First-principles data

PBEsol ΔSCF on r2SCAN+rVV10 geometries predicts that a Cl atom (in ClF; bonded to F, and to O of the surface) of reacted ClF3 (split into ClF2 (on In and O) and F (on In)) on In$_2$O$_3$(111) (bixbyite, clean surface) (adsorbed at a surface density of 0.56 × 10¹⁴ per cm²) (remark: not checked against measurements; other products may be lower; less sure, as electrons probably drifted into a level that the hole pulls down) has a XPS chemical shift of Cl 2p3/2 vs. Cl bonded to 3 F in ClF$_3$(g) of -3.68 eV.
ωB97M-V/SMD//B3LYP-D4 predicts that transition state no. 3 for the H$_3$PO$_4$-aided aqueous hydrolysis of the Si-O bond in the SiO$_2$ cluster model Si(OSiH$_3$)$_2$Cl-OSiH$_3$ (3 further explicit waters, etchant at 1 mol/L, associative path; at this point: Si-O breaks) has a Si-O Wiberg bond order (bond to the leaving group) of 0.19, an IAO atomic charge at the Si centre of 1.76 e and an IAO charge on the leaving O of -0.87 e.
r2SCAN gives a Ga atom (bonded to 4 O and 1 H; to 4 O without the defect; 1.76 Å from the defect) at an O vacancy with one H 4.0 Å away (charge +1; as H on metal; the missing O was bonded to 3 Ga; the metals nearest to the vacant site are Ga at 1.7 Å, Ga at 2.1 Å, Ga at 2.4 Å, Ga at 3.0 Å and Ga at 3.4 Å) in amorphous Ga-Zn oxide (Ga:Zn = 5:1) (remark: such values missed their lab check; a learned potential made the glass; includes a lasting rearrangement of the glass) a ⁷¹Ga quadrupole coupling constant (C_Q) of 21.8 MHz and a quadrupole asymmetry parameter η of 0.45.
PBEsol gives the band of the bend of OH bonded to two Hf (the higher in wavenumber of 2 such; 3 modes per cell) at the reacting site before the step N-H* + MoO2Cl2 → N-MoO2Cl* + HCl on aminated monoclinic HfO2(001), with 3.8 bridging NH2 and 3.8 bridging OH per nm² (1.1 nm² cell) (remark: not checked against measurements; rough, from few k-points) an infrared intensity per cell, sum of the two in-plane polarizations of 430 km/mol.
r2SCAN predicts that Ar migration by the interstitial mechanism in ScAl in Pm-3m (at the highest saddle for diffusion in three dimensions, Ar next to 4 Sc and 3 Al, host Sc/Al displaced off the lattice sites) has a Bader charge on Ar of -0.44 e and a QTAIM atomic basin volume of Ar of 16.8 Å^3.
detailed balance with unit sticking on rev-vdW-DF2 gives CO/ZrSi$_2$(021) (c < a < b setting, Si-terminated) (remark: this method missed its lab check on binding energies) a log10 of the rate constant for desorption in s⁻¹ at 200 °C of 4.3, a log10 of the rate constant for desorption in s⁻¹ at 300 °C of 6.2 and a log10 of the rate constant for desorption in s⁻¹ at 400 °C of 7.6.
HSE06 on r2SCAN geometries gives a Ga atom (bonded to 4 O; to 5 O without the defect; 2.30 Å from the defect) at an O vacancy (charge +2; the missing O was bonded to 1 In and 2 Ga; nearest metals In at 2.3 Å, Ga at 2.3 Å, Ga at 2.4 Å, In at 2.9 Å and In at 3.4 Å) in amorphous 3:2:1 indium-gallium-zinc oxide (remark: such values missed their lab check; a learned potential made the glass; includes a lasting rearrangement of the glass) a ⁷¹Ga quadrupole coupling constant (C_Q) of 30.6 MHz.
r2SCAN+rVV10 gives the band of the symmetric Ru-Al stretch of Al bonded to eight Al and Ru (mixed with the motion of the slab's own bonds; one mode per cell) at the reacting site after the step RuCp2 → Ru(C5H5)* + C5H5* on bare aluminum (111) substrate (cell covering 1.1 square nanometres) (remark: such values missed their lab check in r2SCAN+rVV10; the product may have lower forms; less sure, as it couples to atoms that were held) a harmonic wavenumber of 410 1/cm and a harmonic vibrational frequency upon H-to-D isotopic substitution of 410 1/cm.
r2SCAN on r2SCAN+rVV10 geometries gives a surface Pt atom (bonded to H and 9 Pt; 0.1 Å above the adsorbate-free surface's top heavy atom; one of 2 alike) beside reacted dicobalt hexacarbonyl tert-butylacetylene (split into C12H9Co2O6 (on Pt) and H (on Pt)) on bare Pt(111) slab (adsorbed at a surface density of 0.94 × 10¹⁴ per cm²) (remark: other products may be lower) an atoms-in-molecules (AIM) charge on Pt in the ground state of -0.02 e and a Bader atomic charge q(Pt) in the core-hole final state, hole charge counted of 0.04 e.
r2SCAN gives cubic rocksalt (B1) AlN with magnesium and tungsten substituting 25% and 8.33% of the cations, respectively (no applied stress, one SQS realization with cell contents Al$_{32}$Mg$_{12}$W$_4$N$_{48}$) (remark: the same calculation in HSE06 missed its lab check) a calculated bandgap energy (counting any defect levels) of 1.22 eV.
r2SCAN predicts that an O atom (bonded to 1 In and 2 Ga; 3.07 Å from the defect) at interstitial H (charge -1; as a hydroxyl; nearest metals Zn at 2.4 Å, Ga at 2.5 Å, In at 2.6 Å, Zn at 2.7 Å and Zn at 2.7 Å) in amorphous 1:4:1 indium-gallium-zinc oxide (remark: not checked against measurements; a learned potential made the glass; it may ionize in a larger cell; metals trap two of the electrons, and in HSE06 such forms are almost never as stable as charge +1; without the cell's charged background, about 0.2 eV higher per unit of positive charge; with the core hole its sign may differ) has an initial-state ΔBE(O 1s) vs. the O mean in the defect-free film of 0.26 eV and an initial-state chemical shift of the O 1s XPS binding energy from the same atom's defect-free value of 0.11 eV.
transition-state theory on r2SCAN+rVV10 with RPBE's prefactor predicts that a Cr monomer at a close-packed step on Ni(100) (remark: this method missed its lab check on barriers; the prefactor is assumed, and may be tenfold off) has a push-out rate per path for descending the step at 25 °C of 0.00035 s⁻¹, a push-out rate per path for descending the step at 100 °C of 0.56 s⁻¹, a push-out rate per path for descending the step at 250 °C of 2500 s⁻¹ and a push-out rate per path for descending the step at 400 °C of 270000 s⁻¹.